Simulation summary

| Compound | Space group | Method | Remark | E_onset (direct absorption, α = 1/μm) [eV] | Computed absorption onset relative to the band gap [eV] | E_onset (direct absorption, α = 10/μm) [eV] | Coefficient of direct absorption for 589 nm light [per μm] | Limiting efficiency of a 0.5-micrometre-thick solar cell based on the direct absorption spectrum [%] |
|---|---|---|---|---|---|---|---|---|
| CaPbCu2F8 | I-4, No. 82 | r2SCAN shifted to the HSE06 gap | - | 4.21 | 0.09 | 4.51 | 0.00 | 0.0 |
| C6H2Br2N2O | P212121, No. 19 | r2SCAN+rVV10 shifted to the HSE06 gap | - | 2.81 | 0.10 | 2.82 | 0.00 | 6.1 |
| RbNa2SbS4 | I-42m | r2SCAN+rVV10 shifted to the HSE06 gap | - | 3.76 | 0.25 | 4.01 | 0.00 | 0.4 |
| RbRhAs2O7 | P-1 | r2SCAN shifted to the HSE06 gap | - | 3.57 | 0.23 | 3.87 | 0.00 | 1.0 |
| BaAl4O7 | Pnma, No. 62 | r2SCAN shifted to the HSE06 gap | - | 6.65 | 1.11 | 7.48 | 0.00 | 0.0 |
| FePCl8 | Pbcm, No. 57 | r2SCAN+U+rVV10 shifted to the HSE06 gap | - | 3.86 | 0.09 | 3.92 | 0.00 | 0.2 |
| Er2CuGe4O12 | P-1, No. 2 | r2SCAN shifted to the HSE06 gap | 4f levels left out | 5.34 | 1.04 | 5.89 | 0.00 | 0.0 |
| MnHfO4 | P2/c | r2SCAN+U shifted to the HSE06 gap | - | 3.49 | 0.32 | 3.80 | 0.00 | 1.2 |